With RPBE//r2SCAN+rVV10, we obtain for the etch step (*O)3SiCl + HCl(g) + H2O(g) → (*O)2SiCl2 + *OH + H2O(g) (HCl breaking the Si-O back bond, with H2O as the proton's relay) on Cl-terminated α-cristobalite SiO₂(101) (4.9 Cl nm⁻²) (1.63 nm² slab model) (remark: r2SCAN+rVV10 missed its lab check on barriers) an activation barrier (from the adsorbed state) of 2.10 eV, a transition-state energy (relative to the separated reactants) of 2.12 eV and a reverse barrier (from the adsorbed products) of 0.08 eV.